Within r2SCAN, PtPHS in Pc is found to have a shear elastic modulus of 25 GPa and a tensile modulus of 63 GPa.
ZnPbP8 in P4/nmm was studied in r2SCAN, where its shear elastic modulus equals 27 GPa and its tensile modulus equals 63 GPa.
YPd2B2C in I4/mmm was studied in r2SCAN, where its shear elastic modulus equals 66 GPa and its tensile modulus equals 177 GPa.
NaRuO3 in Cmcm was studied in r2SCAN, where its shear elastic modulus equals 55 GPa and its tensile modulus equals 139 GPa.
Within r2SCAN+rVV10, TaC in P63/mmc is found to have a shear elastic modulus of 226 GPa and a tensile modulus of 556 GPa. As measured, TaC (B1, Fm-3m) has a shear modulus of 220 GPa (300 K). As measured, TaC (Fm-3m) has a Young's modulus of 560 GPa.
Within r2SCAN, Lu4Sc9Si2S11 in P-1 is found to have a shear elastic modulus of 61 GPa and a tensile modulus of 150 GPa.
Na2AgAl4Ge2 in I4/mmm was studied in r2SCAN, where its shear elastic modulus equals 31 GPa and its tensile modulus equals 77 GPa.
Within r2SCAN, AgZnSiTe3 in P21/c is found to have a shear elastic modulus of 12 GPa and a tensile modulus of 32 GPa.
Ag5CuO8 in P-1 was studied in r2SCAN+U, where its shear elastic modulus equals 32 GPa and its tensile modulus equals 84 GPa.
Within r2SCAN, ordered W0.6Mo0.4Te1.2S0.8 in P1 is found to have a shear elastic modulus of 19 GPa and a tensile modulus of 47 GPa.
Within r2SCAN+rVV10, scheelite-type AgReO4 is found to have a shear elastic modulus of 16 GPa and a tensile modulus of 44 GPa.
Sc4NbOs4Rh in P4/m was studied in r2SCAN, where its shear elastic modulus equals 94 GPa and its tensile modulus equals 243 GPa.